First-principles data

HSE run on Ti2S2SeTe, ultrathin sheet, in the Zr2S2SeTe lattice finished: IP = 5.34 eV
LDA run on WMo3O12, sheet, +2% biaxial strain in its plane (remark: doubtful) finished: IP = 8.99 eV
GGA-PBE run on MoW2S6, ultrathin sheet, uniaxially strained in-plane by +2.4%, normal to a shortest lattice vector, remaining dimensions unchanged finished: IP = 5.56 eV
HSE06@PBE run on tin(II) oxide (SnO), ultrathin sheet, biaxial strain ε_∥ = -0.8% finished: IP = 6.00 eV